DFT results

## α-cristobalite SiO2(101) with 4.9 single silanols per nm², band of the twist of CH2 bonded to C and O (mixed with the rock of CH3 bonded to C; 3 modes per cell) at the reacting site after the step O-H* + Hf(OEt)4 → O-Hf(OEt)3* + EtOH, 1.6 nm² cell
rev-vdW-DF2 results
remark: not checked against measurements; the product may have lower forms
IR intensity per cell from the dynamic dipole normal to the surface: 0.4 km/mol